Computed values

1. reaction 1/4 [Al(CH3)2Cl]2(g) + 1/4 [CuCl]4(g) → Cu(s) + 1/2 AlCl3(g) + CH3(g): ωB97M-V with measured sublimation enthalpies (remark: this method missed its lab check) ΔH(298 K) of reaction 1.17 eV
2. aqueous-phase Si–N bond breaking by HF in silicon nitride modeled by the SiF3-N(SiH3)2 cluster, 1 further explicit water, etchant at 1 mol/L, associative path: ωB97M-V/SMD//B3LYP-D4 (remark: this method missed its lab check) Gibbs energy ΔG at 25 °C of the third intermediate (an adduct) referenced to infinitely separated reactants -17.3 kJ/mol, G_rel of the product complex (25 °C, reference: infinitely separated reactants) -33.2 kJ/mol
3. α-cristobalite SiO2(101) with a single-silanol density of 4.9 nm⁻², band of the O-H stretch of weakly hydrogen-bonded OH bonded to Si (the lower in wavenumber of 2 such; one mode per cell) at the reacting site before the step Hf-O-H* + TiCl4 → Hf-O-TiCl3* + HCl (earlier: HfCl4 binds at O-H and loses Cl as HCl, then H2O replaces the grafted group's Cl with OH, releasing HCl (three times)), simulation cell of 1.6 nm²: r2SCAN+rVV10 (remark: not checked against measurements) per-cell infrared absorption intensity for light polarized normal to the surface 16 km/mol
4. 4H-SiC (P63mc), Be on Si's site next to interstitial H, 4H polytype, charge 0, spin 1/2, on the quasi-cubic site of Si, about C1 symmetry, nucleus: C with 1 Be at 1.78 Å and 3 Si at 1.85 to 1.87 Å, 3.14 Å from the atom with the most spin: HSE06 hybrid DFT ¹³C Fermi contact term a 12.6 MHz, anisotropic ¹³C HFC A_aniso (A∥ = A_iso + 2A_aniso) 12.7 MHz, local spin population from Voronoi analysis 0.117 electrons, integrated s spin density inside the atomic PAW sphere 0.004 electrons, site-projected net spin of p character (PAW sphere) 0.071 electrons
5. AlN (P63mc), ordered alloy with Ga on 1 of 2 Al sites, wurtzite structure, neutral AlGaN2 cell of symmetry P3m1, Ga fills whole (0001) planes: r2SCAN meta-GGA (remark: good to about 1 Å³) misfit volume per Ga solute atom with respect to the pure host 2.1 Å³
6. the reaction BH3* → BH2* + H* on Ir(111) precovered with 1.9 acac per nm², 1.61 nm² cell, acac: acetylacetonate: harmonic transition-state theory on RPBE//rev-vdW-DF2 (remark: any barrier to entering the layer is left out; the saddle is mainly another motion than the bond's breaking; further bonds break past the saddle) log10 γ (reaction probability per gas-phase collision with the surface, no blocking by the layer, 300 °C) 0.0
7. MgZn7Se8 (F-43m, #216), tantalum substitutional on zinc (TaZn), ordered alloy, Wyckoff position 4b, coordinated by 4 Se at an average distance of 2.47 Å: r2SCAN meta-GGA tantalum Bader net charge at a total defect charge of +3 1.91 e, tantalum Bader net charge at a total defect charge of +2 1.74 e, tantalum Bader net charge at a total defect charge of +1 1.51 e
8. BN (boron nitride) (F-43m, #216), vacancy–hydrogen defect pair (V_B–H_i), charge +1, spin 3/2, about C3v symmetry, nucleus: B with 4 N at 1.53 to 1.57 Å, 1.53 Å from the atom with the most spin, mean of 6 alike: PBEsol on HSE06 geometries (remark: a state with opposed spins is lower; not HSE06's ground state; not a gapped ground state in this method) isotropic hyperfine parameter a for ¹¹B -4.38 MHz, b(¹¹B) (A∥ = a + 2b) 0.78 MHz, ¹¹B quadrupolar coupling constant CQ 0.28 MHz, local spin population from Voronoi analysis 0.002 electrons
9. hydroxylated α-Al2O3(0001), with 15.3 bridging OH per nm², surface O atom (bonded to 2 Al, and to Si of the adsorbate; level with the adsorbate-free surface's top heavy atom; one of 2 alike) beside the adsorbed product of the step O-H* + O-SiCl3* → (O)2SiCl2* + HCl (earlier: SiCl4 binds at O-H and loses Cl as HCl), coverage 0.73 per nm²: r2SCAN on r2SCAN+rVV10 geometries (remark: the product may have lower forms) O Bader charge (ground state) -1.63 e, Bader charge on core-ionised O, counting the hole's positive charge -0.93 e, max–min spread in initial-state O 1s chemical shifts among like atoms 0.23 eV
10. GaAlSb2 (P-4m2, #115), arsenic substitutional on antimony (AsSb), ordered alloy, elemental reference states for all atomic chemical potentials: HSE06 hybrid DFT (remark: not checked against measurements) defect formation energy E^f for a mid-gap Fermi level -0.38 eV, q minimizing the formation energy E_f(q) at EF = Eg/2 above the VBM 0.00 e, defect formation energy of the 0 charge state for EF at the valence band edge -0.38 eV
11. the reactant complex of the gas-phase ligand exchange MgCp2 + AlCl3 → MgCpCl + AlCpCl2, singlet: r2SCAN-D4//ωB97X-D3(BJ) (remark: not checked against measurements) enthalpy relative to the separated reactants at 298 K -82.6 kJ/mol
12. formerly bare VN(100) after exchanging 1.5 N per nm² for Cl at 3 Cl per N, reaction N(surface) + 3/2 Cl2(g) → 3 Cl(surface) + 1/2 N2(g), cell area 0.67 nm²: r2SCAN+rVV10 (remark: not checked against measurements; its electronic state is in doubt) mean energy change of the reaction on going from zero to this coverage -4.83 eV
13. amorphous Ga-Zn-O with Ga:Zn = 1:1, Ga atom (bonded to 4 O; to 5 O without the defect; 1.97 Å from the defect) at an O vacancy (charge +2; the missing O was bonded to 2 Ga and 1 Zn; nearest metals Ga at 1.6 Å, Ga at 2.0 Å, Zn at 2.0 Å, Zn at 3.0 Å and Zn at 3.4 Å): LAK on r2SCAN geometries (remark: such values missed their lab check; a learned potential made the glass; includes a lasting rearrangement of the glass) ⁷¹Ga QCC (C_Q) -13.0 MHz
14. reaction SiH3CH3* → SiH2CH3* + H* on Si-terminated PtSi(011) (axes b < a < c) precovered with 4.4 PF3 per nm², A = 1.58 nm²: harmonic transition-state theory on optB88-vdW//rev-vdW-DF2 (remark: the same calculation in rev-vdW-DF2 missed its lab check on clean surfaces' barriers; the layer rearranges into a lower form than its reference; the layer has a lower arrangement that the search missed; counts from the reactant's rearranged layer; the search may have missed a lower arrangement of the layer) log10(kf/s⁻¹) at 200 °C 3.7, log10(kf/s⁻¹) at 300 °C 5.0, log10(kf/s⁻¹) at 400 °C 5.8
15. conversion of adsorbed CH3C(O)2CHC(O)O and adsorbed oxygen into adsorbed CH3C(O)2CC(O)O and adsorbed OH on Rh(100): RPBE//rev-vdW-DF2 (remark: not checked against measurements) energy of reaction with all species adsorbed separately -0.08 eV
16. the aqueous cleavage of the Si-C bond of SiF3-CH2NH2 (a cluster model of a low-k film, as made or after a plasma) by water, 3 further explicit waters, in pure water, associative path: ωB97M-V/C-PCM//B3LYP-D4 (remark: this method missed its lab check) Gibbs free energy barrier at 25 °C (largest rise from the reactants or any preceding minimum) 133.1 kJ/mol, per-bond log10 TST rate (rate in s⁻¹) in water alone at T = 25 °C -10.5
17. wurtzite GaN (P63mc), Mg on Ga's site next to Si on Ga's site, charge 0, C1 symmetry, local vibrational mode: the 3rd highest of 9, mainly a stretch of N-Si: r2SCAN meta-GGA (remark: may lie within the host's longitudinal optical band) ²⁸Si→³⁰Si isotope shift of the harmonic frequency for the defect's Si atom -4.5 cm^-1, Δω_harm (¹⁴N → ¹⁵N at an N site 1.79 Å from the defect Si) -13.9 cm^-1
18. InN:Se (P6₃mc) with [Se] = 8.9×10²⁰ cm⁻³ (2.78% of N sites), neutral dopant in a 3m configuration, repeated periodically, cell clamped at the dopant-free r2SCAN lattice: r2SCAN meta-GGA (remark: not checked against measurements) average first-shell distance around selenium 2.554 Å, distance from Se to its closest neighboring atom 2.544 Å, maximum nearest-neighbour distance of Se 2.584 Å, off-centre displacement of selenium 0.07 Å, mean undoped-host bond length at the substitution site 2.163 Å
19. 3C-SiC (F-43m) with Zn on 1.56% of the C sites (7.6×10²⁰ cm⁻³), periodic array of neutral dopants, at the undoped r2SCAN lattice, no spin-orbit coupling: LAK on r2SCAN geometries (remark: not checked against measurements) dopant-induced VB edge shift (host-core reference) -0.099 eV, VBM spectral weight 87 %, VBM weight on Zn 0.5 %, valence band edge spin splitting (minority minus majority) 0.019 eV, doping-induced conduction band edge shift (aligned at the host cores) 0.027 eV, band-unfolding weight of the CBM state 97 %
20. rutile titanium dioxide, palladium substitutional on titanium (PdTi), charge +2, spin 1, about Cs symmetry, nucleus: Ti with 6 O at 1.82 to 2.18 Å, 2.18 Å from the atom with the most spin, mean of 2 alike: r2SCAN on HSE06 geometries (remark: hardly checked against measurements for such a metal; a lower, rearranged state exists; in a test radical the isotropic part was over 25% off the all-electron value) ⁴⁷Ti isotropic hyperfine coupling constant 1.48 MHz, dipolar hyperfine constant T for ⁴⁷Ti (A∥ = a_iso + 2T) -0.06 MHz
21. rutile TiO2 with 1 Ti replaced by La and 1 O by Cl in a supercell of 16 formula units, minimum-energy configuration among those examined, no residual stress, sp. gr. Cm, rutile parent-cell axes (a ≤ b): r2SCAN+rVV10 (remark: not checked against measurements; the rutile cell can't hold a distortion that may lower it; functionals disagree on whether it's polar; its symmetry isn't settled; undoped rutile TiO2 comes out much too soft; includes local shifts around the defects) average polar displacement of Ti along a 0.094 Å, avg. Ti polar shift ∥ b 0.094 Å, mean Ti polar displacement along the c axis 0.014 Å
22. single Cr atom adsorbed on monolayer WSe2: DFT (PBEsol) (remark: the same calculation in r2SCAN+rVV10 missed its lab check on metal adatoms; a closer site of lower spin may have been missed) E_ads (vs. isolated atom, negative = bound) -1.027 eV
23. aqueous cleavage of the Si-H bond of Si(OH)-H on an edge of a ten-atom cage cut from silicon and capped with H, as on a (100) face (a cluster model of silicon) by HF2⁻ with NH4⁺, 3 extra explicit H2O, [preassociated etchant] = 1 M, direct route, no adduct: LC-ωPBE-D3(BJ)/SMD//B3LYP-D4 (remark: this method missed its lab check) Gibbs free energy barrier at 25 °C (largest rise from the reactants or any preceding minimum) 95.3 kJ/mol, decadic logarithm of the Eyring–Polanyi rate per bond in s⁻¹ at 25 °C with the pre-formed etchant complex at 1 mol dm⁻³ -3.9
24. reaction SiH3CH3* → CH3* + SiH3* on Si-terminated CoSi2(111) precovered with 3.4 acac per nm², 1.49 nm² cell, acac: acetylacetonate: r2SCAN+rVV10//rev-vdW-DF2 (remark: the same calculation in rev-vdW-DF2 missed its lab check on clean surfaces' barriers; the surface itself rearranges; the layer has a lower arrangement that the search missed; the layer rearranges into a higher form than its reference, and a lower one may exist; the barrier may be too low, as DFT didn't follow the whole path) forward barrier Ea,fwd, referenced to the adsorbed reactant 1.70 eV
25. TiB2 (titanium diboride) (P6/mmm, #191), rhodium diffusing interstitially: PBEsol on r2SCAN geometries (remark: not checked against measurements; may not be converged with the cell's size) solution energy at the highest saddle point, relative to bulk Rh 10.45 eV
26. a shorted capacitor of polar (Pca21) ZrO2 (001) between Ti-ended TiN(111) electrodes, 8 cation planes thick, rock-salt TiN strained to fit the film, abrupt single-domain model, polarization counted from cubic fluorite, with 1 O added for each outermost cation at its top interface, at the bottom electrode: LDA on r2SCAN+rVV10 geometries (remark: the same calculation in r2SCAN+rVV10 missed its lab check; includes any change in the interface's bonding) ΔΦB for electrons (P away from electrode − P toward electrode) 0.30 eV
27. excess Ni atom in non-crystalline LaAlO3, in charge state +2, EF = (E_VBM + E_CBM)/2, averaged over the most favourable site per cell: r2SCAN+rVV10 on r2SCAN geometries (remark: not checked against measurements; a learned potential made the glass) solution energy with bulk nickel as the reference state 0.85 eV, incorporation energy relative to an isolated Ni atom -4.00 eV
28. amorphous In-Zn-O with In:Zn = 2:1, O atom (neighbours Zn at 1.93 Å (which has 4 O), Zn at 2.02 Å (4 O), Zn at 2.06 Å (4 O), In at 2.14 Å (5 O)), melt-quench model no. 8, without defects: r2SCAN meta-GGA (remark: not checked against measurements; a learned potential made the glass) initial-state O 1s core-level binding energy shift relative to the O average in the defect-free film 0.45 eV
29. the aqueous reaction Si(OH)3(OS(O)2(OH)) + H2O2 → H2SO4 + Si(OH)3(OOH), undissociated molecules at 1 mol/L in pure water, no explicit solvent: LC-ωPBE-D3(BJ)/SMD//B3LYP-D4 (remark: checked against only a few measurements) ΔG_rxn at 25 °C 13.2 kJ/mol
30. a Ga vacancy near the interface of Al2O3 on As-terminated In0.5Ga0.5As(001), 8.3 Å into the In0.5Ga0.5As from interface 1, the upper As-terminated (001) face of In0.5Ga0.5As against Al2O3, at a site bonded to 4 As: HSE06 hybrid DFT (remark: one site in one model) net spin magnetic moment in charge state -2 1 μB, shortest As···As separation across the vacancy, charge state -2 3.44 Å, highest Hirshfeld atomic spin density, on As, q = -2 0.52 μB
31. amorphous In-Ga-Zn oxide (In:Ga:Zn = 1:4:1), O atom (bonded to 1 In and 2 Ga; 2.75 Å from the defect) at an O vacancy holding two H (charge 0; as two H on metals; the missing O was bonded to 3 Ga and 1 Zn; nearest metals Ga at 1.7 Å, Ga at 2.0 Å, Ga at 2.4 Å, Zn at 2.7 Å and Ga at 3.5 Å): LAK on r2SCAN geometries (remark: such values missed their lab check; a learned potential made the glass) nuclear quadrupole coupling constant C_Q of ¹⁷O 3.47 MHz
32. V2N (divanadium nitride) (P-31m, #162), indium impurity atoms dissolved, element-rich limits at μi = μi(pure element) or where a vacancy formation energy reaches zero, other compounds neglected: optB86b-vdW on r2SCAN geometries (remark: the same calculation in r2SCAN missed its lab check; this route is in doubt) activation energy for V-vacancy-mediated diffusion at equilibrium under V-rich conditions, referenced to the most stable site 5.10 eV, equilibrium activation energy for diffusion by the V vacancy mechanism, relative to its most stable site (N-rich limit) 3.45 eV